First-principles data

LDA on r2SCAN+rVV10 geometries gives an isolated slab with 6 metal-atom layers built from bulk ferroelectric Pca21 HfO2 in the (001) orientation (c polar, 52 Å² 1×2 cell, 2 × (OH⁻ on the P+ surface, H⁺ on the P− surface), 2 Dy replacing Hf in the outermost cation layer at P−, 1 oxygen vacancy per cell) (remark: not checked against measurements) a solution energy (taking up bixbyite Dy2O3 and giving off monoclinic HfO2) of -0.634 eV per Dy.